Compound	Functional	Result
zinc-doped GaSb with a dopant concentration of 10^19.38 cm⁻³, annealed at 400 °C after growth at 600 °C, an anion share of 0.6 and a hydrogen partial pressure of 10^−1 bar	HSE (33% exact exchange) defect energies in mass action	decimal logarithm of the hole number density per cubic centimetre 19.38; decimal logarithm of the compensation charge density in cm⁻³ 13.94; supersaturation Δμ -0.538 eV
WS2 containing 10^20.7 Nb atoms/cm³, grown at 1100 °C and anion richness 0.95 (0 = anion-poor, 1 = anion-rich)	VASP (PBEsol)	decimal logarithm of the hole number density per cubic centimetre 20.70; supersaturation Δμ -0.194 eV